{"formula": "amorphous Al2O3 with 7.2 OH per nm²", "case": "reaction [C3H4F3S]* + MoCl5 → Cl* + [C3H4F3S]MoCl4 at a full inhibitor layer of CF3C2H4SH (bound by CF3C2H4SH + OH* → C3H4SF3* + H2O; 2.7 per nm²), less one molecule per cell,, 1.11 nm² cell, gas at 10 Pa", "xc": "transition-state theory on r2SCAN+rVV10", "remark": "not checked against measurements; from a constrained structure, not a true saddle; one patch of a glass that a learned potential made; the products lie above the transition state; the slab has a lower form; with estimated vibrations", "log10 of the net rate per site in s⁻¹, ignoring competing reactions (250 °C)": 4.1, "log10 of the net rate per site in s⁻¹, ignoring competing reactions (400 °C)": 4.1, "log10 of the net rate per site in s⁻¹, ignoring competing reactions (550 °C)": 4.0}
{"formula": "Cu2O(100) slab with 5.6 bridge-bonded OH per nm² (native Cu oxide model)", "case": "reaction [C2H5O]* + HfCl4 → Cl* + [C2H5O]HfCl3 at a full inhibitor layer of ethanol (bound by EtOH + OH* → C2H5O* + H2O; 5.6 per nm²), cell footprint 1.43 nm², gas pressure set to 10 Pa", "xc": "transition-state theory on optB88-vdW//r2SCAN+rVV10", "remark": "not checked against measurements; a higher saddle may lie on the way; an unconfirmed saddle; other bonds change too; the separated products may be too high; with estimated vibrations", "log10 of the net rate per site in s⁻¹, ignoring competing reactions (150 °C)": -6.6, "log10 of the net rate per site in s⁻¹, ignoring competing reactions (250 °C)": -5.3, "log10 of the net rate per site in s⁻¹, ignoring competing reactions (350 °C)": -4.5}
{"formula": "clean TiN(100) surface", "case": "reaction Ru(EtCp)(dmpd) → Ru(EtCp)* + dmpd* (Ru(EtCp)(dmpd) = (2,4-dimethylpentadienyl)(ethylcyclopentadienyl)ruthenium) at a full inhibitor layer of ethanol (bound by EtOH → C2H5O* + ½ H2; 6.7 per nm²), less one molecule per cell,, cell footprint 1.78 nm², gas pressure set to 10 Pa", "xc": "transition-state theory on rev-vdW-DF2//r2SCAN+rVV10", "remark": "not checked against measurements; from a constrained structure, not a true saddle; the final products' energy is unknown; with estimated vibrations", "log10 of the net rate per site in s⁻¹, ignoring competing reactions (150 °C)": -73.3, "log10 of the net rate per site in s⁻¹, ignoring competing reactions (250 °C)": -59.6, "log10 of the net rate per site in s⁻¹, ignoring competing reactions (350 °C)": -50.2}
{"formula": "clean tungsten (110) surface", "case": "reaction Hf(NO3)4 → HfN4O12* (with its ring open) at a full inhibitor layer of (dimethylamino)trimethylsilane (bound by SiMe3(NMe2) → SiC5H14N* + ½ H2; 2.0 per nm²), less one molecule per cell,, cell footprint 1.48 nm², gas pressure set to 10 Pa", "xc": "transition-state theory on r2SCAN+rVV10", "remark": "not checked against measurements; an upper limit; other bonds change too; with estimated vibrations", "log10 of the net rate per site in s⁻¹, ignoring competing reactions (150 °C)": 4.1, "log10 of the net rate per site in s⁻¹, ignoring competing reactions (250 °C)": 4.0, "log10 of the net rate per site in s⁻¹, ignoring competing reactions (350 °C)": 4.0}
{"formula": "amorphous Ta2O5 with 4.7 OH per nm²", "case": "reaction Ru(tmm)(CO)3 → Ru(tmm)(CO)2* + CO (Ru(tmm)(CO)3 = tricarbonyl(trimethylenemethane)ruthenium), 1.27 nm² cell, gas at 10 Pa", "xc": "transition-state theory on optB88-vdW//r2SCAN+rVV10", "remark": "r2SCAN+rVV10 missed its lab check on sticking probabilities; one patch of a glass that a learned potential made; the slab has a lower form", "log10 of the net rate per site in s⁻¹, ignoring competing reactions (150 °C)": -8.0, "log10 of the net rate per site in s⁻¹, ignoring competing reactions (250 °C)": -6.7, "log10 of the net rate per site in s⁻¹, ignoring competing reactions (350 °C)": -5.7, "log10 of the net rate per site in s⁻¹, ignoring competing reactions (450 °C)": -5.0}
{"formula": "clean ruthenium (0001) surface", "case": "reaction TiCl4 → TiCl3* + Cl* at a full inhibitor layer of acetylacetone (enol) (bound by Hacac → C5H7O2* + ½ H2; 2.5 per nm²), cell footprint 1.57 nm², gas pressure set to 10 Pa", "xc": "transition-state theory on rev-vdW-DF2//r2SCAN+rVV10", "remark": "not checked against measurements; from a constrained structure, not a true saddle; other bonds change too; the inhibitors move aside, over an unknown barrier; the product can fall back, so it assumes a further step that takes 1 s; the top may be a constrained point on the way into the layer; with estimated vibrations", "log10 of the net rate per site in s⁻¹, ignoring competing reactions (150 °C)": -2.3, "log10 of the net rate per site in s⁻¹, ignoring competing reactions (250 °C)": -4.3, "log10 of the net rate per site in s⁻¹, ignoring competing reactions (350 °C)": -5.6}
{"formula": "W native oxide, modeled as a-WO3 with 4.1 OH/nm²", "case": "reaction C2H5O* + H* → EtOH at a full inhibitor layer of ethanol (bound by EtOH + OH* → C2H5O* + H2O; 3.4 per nm²), 1.46 nm² periodic slab model", "xc": "transition-state theory on rev-vdW-DF2//r2SCAN+rVV10", "remark": "r2SCAN+rVV10 missed its lab check on layers' densities and losses; may be too low, as electrons probably enter the slab's coarsely sampled conduction band; one patch of a glass that a learned potential made; the loss may only thin the layer", "log10 of the net rate per site in s⁻¹, ignoring competing reactions (150 °C)": -3.4, "log10 of the net rate per site in s⁻¹, ignoring competing reactions (250 °C)": 0.8, "log10 of the net rate per site in s⁻¹, ignoring competing reactions (350 °C)": 3.6, "log10 of the net rate per site in s⁻¹, ignoring competing reactions (450 °C)": 5.6}
{"formula": "a-Si3N4 with 4.3 NH2/nm² and 4.3 NH/nm²", "case": "reaction N-H* + Mo(NMe2)4 → N-Mo(NMe2)3* + HNMe2 (Mo(NMe2)4 = tetrakis(dimethylamido)molybdenum) at a full inhibitor layer of acetic acid (bound by AcOH + NH2* → C2H3O2* + NH3; 4.3 per nm²), less one molecule per cell,, cell footprint 1.16 nm², gas pressure set to 10 Pa", "xc": "transition-state theory on HSE06-D3(BJ)//r2SCAN+rVV10", "remark": "not checked against measurements; its edge-sharing tetrahedra may be unusually reactive; its electronic state is in doubt; one patch of a glass that a learned potential made; the slab has a lower form; with estimated vibrations", "log10 of the net rate per site in s⁻¹, ignoring competing reactions (150 °C)": -18.5, "log10 of the net rate per site in s⁻¹, ignoring competing reactions (250 °C)": -15.9, "log10 of the net rate per site in s⁻¹, ignoring competing reactions (350 °C)": -14.1}
{"formula": "clean copper (111) surface", "case": "reaction C2H3O2* → CH3* + CO2 at a full inhibitor layer of acetic acid (bound by AcOH → C2H3O2* + ½ H2; 6.7 per nm²), 1.48 nm² periodic slab model", "xc": "transition-state theory on optB88-vdW//r2SCAN+rVV10", "remark": "r2SCAN+rVV10 missed its lab check on layers' densities and losses; a surface atom is also pulled from its site; faster ways of decomposing weren't searched; with estimated vibrations", "log10 of the net rate per site in s⁻¹, ignoring competing reactions (150 °C)": -14.0, "log10 of the net rate per site in s⁻¹, ignoring competing reactions (250 °C)": -8.8, "log10 of the net rate per site in s⁻¹, ignoring competing reactions (350 °C)": -5.2, "log10 of the net rate per site in s⁻¹, ignoring competing reactions (450 °C)": -2.7}
{"formula": "clean molybdenum (110) surface", "case": "reaction Mo(MeCp)(CO)2(NO) → O* + C8H7MoNO2* (Mo(MeCp)(CO)2(NO) = dicarbonyl(methylcyclopentadienyl)(nitrosyl)molybdenum) at a full inhibitor layer of (dimethylamino)trimethylsilane (bound by SiMe3(NMe2) → SiC5H14N* + ½ H2; 2.0 per nm²), less one molecule per cell,, cell footprint 1.54 nm², gas pressure set to 10 Pa", "xc": "transition-state theory on optB88-vdW//r2SCAN+rVV10", "remark": "not checked against measurements; an unconfirmed saddle; with estimated vibrations", "log10 of the net rate per site in s⁻¹, ignoring competing reactions (150 °C)": 4.2, "log10 of the net rate per site in s⁻¹, ignoring competing reactions (250 °C)": 4.2, "log10 of the net rate per site in s⁻¹, ignoring competing reactions (350 °C)": 4.1}
{"formula": "2×1-reconstructed Si(100) with both atoms of each dimer terminated by one H apiece", "case": "reaction HfI4 → HfI3* + I* (opening one of the surface's Si-Si bonds), cell footprint 1.18 nm², gas pressure set to 10 Pa", "xc": "transition-state theory on rev-vdW-DF2//r2SCAN+rVV10", "remark": "this method missed its lab check on sticking probabilities; a lower path may exist; the product can fall back, so it assumes a further step that takes 1 s; with estimated vibrations", "log10 of the net rate per site in s⁻¹, ignoring competing reactions (150 °C)": -34.1, "log10 of the net rate per site in s⁻¹, ignoring competing reactions (250 °C)": -30.4, "log10 of the net rate per site in s⁻¹, ignoring competing reactions (350 °C)": -27.9, "log10 of the net rate per site in s⁻¹, ignoring competing reactions (450 °C)": -26.0}
{"formula": "amorphous SiO2 with 4.1 OH/nm²", "case": "reaction O-H* + Mo(PhEt)2 → O-Mo(PhEt)(PhEt·H)* (Mo(PhEt)2 = bis(ethylbenzene)molybdenum) at a full inhibitor layer of bis(dimethylamino)dimethylsilane (bound by SiMe2(NMe2)2 + H* → SiC4H12N* + C2H7N; 2.1 per nm²), less one molecule per cell,, cell footprint 1.45 nm², gas pressure set to 10 Pa", "xc": "transition-state theory on ωB97M-V//r2SCAN+rVV10", "remark": "not checked against measurements; a lower path may exist; a spectator ligand has slipped on or left its metal; an unconfirmed saddle; one patch of a glass that a learned potential made; the reference layer relaxed to a lower form; the slab has a lower form; with estimated vibrations", "log10 of the net rate per site in s⁻¹, ignoring competing reactions (150 °C)": -23.1, "log10 of the net rate per site in s⁻¹, ignoring competing reactions (250 °C)": -19.1, "log10 of the net rate per site in s⁻¹, ignoring competing reactions (350 °C)": -16.3}
{"formula": "clean rhodium (111) surface", "case": "reaction aniline → C6H6N* + H* (by C-H scission), cell footprint 0.99 nm², gas pressure set to 10 Pa", "xc": "transition-state theory on optB88-vdW//r2SCAN+rVV10", "remark": "r2SCAN+rVV10 missed its lab check on sticking probabilities; assumes that the H is carried off; its electronic state is in doubt; r2SCAN+rVV10's magnetism here may be an artefact; with estimated vibrations", "log10 of the net rate per site in s⁻¹, ignoring competing reactions (150 °C)": 0.0, "log10 of the net rate per site in s⁻¹, ignoring competing reactions (250 °C)": 2.6, "log10 of the net rate per site in s⁻¹, ignoring competing reactions (350 °C)": 4.1, "log10 of the net rate per site in s⁻¹, ignoring competing reactions (450 °C)": 4.3}
{"formula": "amorphous HfO2 with 6.7 OH/nm²", "case": "reaction O-H* + HfCl4 → O-HfCl3* + HCl at a full inhibitor layer of aniline (bound by aniline + OH* → C6H6N* + H2O; 4.2 per nm²), less one molecule per cell,, cell footprint 1.19 nm², gas pressure set to 10 Pa", "xc": "transition-state theory on rev-vdW-DF2//r2SCAN+rVV10", "remark": "not checked against measurements; from a constrained structure, not a true saddle; one patch of a glass that a learned potential made; the top may be a constrained point on the way into the layer; with estimated vibrations", "log10 of the net rate per site in s⁻¹, ignoring competing reactions (150 °C)": 0.0, "log10 of the net rate per site in s⁻¹, ignoring competing reactions (250 °C)": -0.3, "log10 of the net rate per site in s⁻¹, ignoring competing reactions (350 °C)": -0.4}
{"formula": "amorphous InGaZnO4 with 6.9 OH/nm²", "case": "reaction HfCl4 → HfCl3* + Cl* at a full inhibitor layer of butanethiol (bound by BuSH + OH* → C4H9S* + H2O; 5.2 per nm²), cell footprint 1.16 nm², gas pressure set to 10 Pa", "xc": "transition-state theory on optB88-vdW//r2SCAN+rVV10", "remark": "not checked against measurements; a surface atom is drawn up, over an unknown barrier; from a constrained structure, not a true saddle; in the adsorbed product the ligand only bridges to the surface; one patch of a glass that a learned potential made; the product can fall back, so it assumes a further step that takes 1 s; the slab has a lower form; the top may be a constrained point on the way into the layer; with estimated vibrations", "log10 of the net rate per site in s⁻¹, ignoring competing reactions (150 °C)": -12.9, "log10 of the net rate per site in s⁻¹, ignoring competing reactions (250 °C)": -13.1, "log10 of the net rate per site in s⁻¹, ignoring competing reactions (350 °C)": -13.2}
{"formula": "bare C54-phase TiSi2(001)", "case": "reaction Ru(dmpd)2 → Ru(dmpd)* + dmpd* (with further changes of bonds; Ru(dmpd)2 = bis(2,4-dimethylpentadienyl)ruthenium), cell footprint 1.57 nm², gas pressure set to 10 Pa", "xc": "transition-state theory on r2SCAN+rVV10", "remark": "this method missed its lab check on sticking probabilities; a higher saddle may lie on the way; crowded by its periodic images; includes a rearrangement of the surface; other bonds change too; the adsorbed molecule has a nearly broken bond; the product can fall back, so it assumes a further step that takes 1 s; the saddle may be that of another motion; the slab has a lower form; with estimated vibrations", "log10 of the net rate per site in s⁻¹, ignoring competing reactions (150 °C)": -8.7, "log10 of the net rate per site in s⁻¹, ignoring competing reactions (250 °C)": -4.8, "log10 of the net rate per site in s⁻¹, ignoring competing reactions (350 °C)": -2.3, "log10 of the net rate per site in s⁻¹, ignoring competing reactions (450 °C)": -1.7}
{"formula": "a-MoO3 with 4.1 OH/nm² (Mo native oxide model)", "case": "reaction O-H* + MoOF4 → O-MoF4(OH)*, cell footprint 1.46 nm², gas pressure set to 10 Pa", "xc": "transition-state theory on r2SCAN+rVV10", "remark": "this method missed its lab check on sticking probabilities; an upper limit; from a constrained structure, not a true saddle; one patch of a glass that a learned potential made; the product can fall back, so it assumes a further step that takes 1 s; with estimated vibrations", "log10 of the net rate per site in s⁻¹, ignoring competing reactions (150 °C)": -11.1, "log10 of the net rate per site in s⁻¹, ignoring competing reactions (250 °C)": -11.5, "log10 of the net rate per site in s⁻¹, ignoring competing reactions (350 °C)": -11.7, "log10 of the net rate per site in s⁻¹, ignoring competing reactions (450 °C)": -11.9}